DFT results

formula	space group	theory	formation energy [eV per atom]
YScGaN3	P3m1	DFT (PBEsol)	-1.30